With r²SCAN, we obtain for AgCrSe2 (space group R-3m) a silver 4d occupation number per atom of 9.9, a centroid of the occupied Ag 4d PDOS (E_VBM = 0) of -3.73 eV, a chromium 3d occupation number per atom of 4.7, a centroid of the occupied Cr 3d PDOS (E_VBM = 0) of -2.33 eV, a selenium 4p occupation number per atom of 4.7 and a centroid of the occupied Se 4p PDOS (E_VBM = 0) of -3.21 eV.
Calculations on Ce2CoIn8 (space group P4/mmm) with r²SCAN yield a worst-axis ρ_0λ of 39.2 ×10⁻¹⁶ Ω m².